DFT results

1. monoclinic CaSb₂O₄ (C2/m), neutral H in an interstitial position (Hᵢ), relative to the pure elements, supercell of 28 atoms: r2SCAN+D3(BJ) (remark: doubtful) formation energy 1.29 eV
2. tetragonal Sc₂SbTe (P4/mmm): sX-LDA calculated band-gap energy 0.00 eV
3. cubic TaTcIrAl(110) (F4̄3m), slab thickness = 6.5 Å: LDA work function Φ 4.92 eV
4. monoclinic Bi₂Sb₄Se₃Te₆ (Cm), two-dimensional (2D) nanosheet, 2L: r2SCAN+D3(BJ) (remark: doubtful) electron affinity (EA) 4.46 eV
5. BaY₂Ag₃, slab model of the (110) surface, about 8 Å thick, orientation given in the ordered crystal's axes, with calcium in place of the outermost barium: PBEsol work function Φ 3.17 eV
6. trigonal Sn₃GeSSe₇ (P3m1), Br on the Se site (Br_Se) (site 6 of 7), 1/21 substitution: GAM (remark: doubtful: it includes the strain energy of another functional's geometry) energy of substitution -0.49 eV
7. tetragonal SrCuIn₃(100) (I4mm), slab thickness = 6.7 Å: r2SCAN E_surf 0.78 J/m2
8. tetragonal Mn₃Co₄Ga(100) (I4/mmm), slab thickness = 4.0 Å: HSE06 (remark: doubtful: it includes the strain energy of another functional's geometry) E_surf 1.26 J/m2
9. cubic HfIrCuAl(110) (F4̄3m), slab thickness = 11.0 Å: LDA calculated band-gap energy 0.00 eV
10. tetragonal LaRhNiAl₂(100) (P4/nmm), slab thickness = 4.3 Å: HSEsol DOS within ~0.2 eV of EF 0.432 states/eV per atom
11. tetragonal Hf₃ZrFe₄(110) (P4/mmm), slab thickness = 4.4 Å: PBEsol spin polarisation near the Fermi level -51.47 %, largest single-site spin moment (m_max) 1.516 μ_B
12. WIr3 (Pm-3m), neutral Ir-on-W antisite, 32-atom cell: v2-sregTM DOS within ~0.4 eV of EF 0.726 states/eV per atom
13. triclinic SnGe₃Si₁₂ (P1), neutral vacancy on the Ge sublattice (V_Ge) (site 1 of 3), periodic cell with 48 atoms: PBEsol (remark: doubtful) total magnetization of the cell 0.136 μ_B, largest single-site spin moment (m_max) 0.018 μ_B
14. orthorhombic GdNiO₃ (Pnma), N on the O site (N_O) (4-fold site), 1/24 substitution: PBEsol energy of substitution 3.81 eV
15. Mg2SSe (Pmmn), (010) surface, 21.3 Å film: SevenNet-0 (machine-learned potential) E_surf 0.27 J/m2
16. cubic WMn₂Si(110) (Fm3̄m), slab thickness = 8.1 Å: HISS DOS within ~0.2 eV of EF 0.267 states/eV per atom, spin polarisation near the Fermi level 24.60 %, largest single-site spin moment (m_max) 3.446 μ_B
17. tetragonal Cd₄SSeTe₂ (P4̄m2), neutral vacancy on the Se sublattice (V_Se), periodic cell with 32 atoms: r2SCAN calculated largest spacing between adjacent energy levels near the Fermi level 1.292 eV, calculated HOMO-LUMO gap 1.292 eV
18. orthorhombic Y₂RhNiAl(100) (Imm2), slab thickness = 4.1 Å: r2SCAN mean nearest-neighbour (NN) spacing 2.502 Å, separation of the film's two opposite outermost atomic planes 2.649 Å, closest atom–atom distance 2.295 Å
19. rhombohedral Ga₇N₃As₄ (R3), neutral vacancy on the Ga sublattice (V_Ga) (site 1 of 3), relative to the pure elements, supercell of 42 atoms: HSE06 (remark: doubtful: it includes the strain energy of another functional's geometry) formation energy 3.30 eV
20. tetragonal YZr₂Ga₉ (P4/mmm), Nb on the Zr site (Nb_Zr), 1/4 substitution: r2SCAN lattice parameter a 4.132 Å, length of lattice vector c 12.33 Å, average of the 12 shortest interatomic distances from the doping site 2.872 Å, relative change in volume per atom -1.059 %
21. monoclinic Al₂V₂O₇(001) (C2/c), slab thickness = 4.8 Å: r2SCAN largest single-site spin moment (m_max) 0.806 μ_B
22. tetragonal NaFeP(101) (P4/nmm), slab thickness = 13.1 Å: PBEsol DOS within ~0.2 eV of EF 0.556 states/eV per atom, spin polarisation near the Fermi level -10.53 %, largest single-site spin moment (m_max) 1.447 μ_B
23. trigonal YAgAl (P31m), Ni on the Ag site (Ni_Ag) (next to 6 Al and 3 Y), 1/9 substitution: r2SCAN+rVV10 DOS within ~0.4 eV of EF 0.561 states/eV per atom
24. Ca8BiSb5 (I-4): MN12-SX DOS within ~0.4 eV of EF 0.593 states/eV per atom